Simulation summary

| Compound | Space group | System | Theory | Remark | Average electron effective mass [m₀] |
|---|---|---|---|---|---|
| lutetium orthotantalate | #115 | - | DFT-PBE | doubtful | 0.70 |
| SnHfZn2O6 | #146 | (10-10) biaxial strain, ε = -1.6% | DFT-PBE | - | 0.29 |
| lanthanum lutetium oxide | #156 | - | DFT-PBEsol | doubtful | 1.11 |
| yttrium orthoniobate | #119 | uniaxial [110] strain of +2% | DFT-PBE | doubtful | 0.48 |
| AlGaSc2O6 | #187 | (0001) biaxial strain, ε = -3% | DFT (LDA) | - | 0.61 |
| Li2AsPS6 | Cm | +1% biaxial strain in the (100) plane | GLLB-SC | - | 2.56 |
| FeBi2ScO6 | #146 | (0001) biaxial strain, ε = -2% | PBEsol+U | doubtful | 2.37 |
| PtPdS4O10 | #2 | with the lattice vectors of PdPtSe4O10 | rVV10 | - | 2.76 |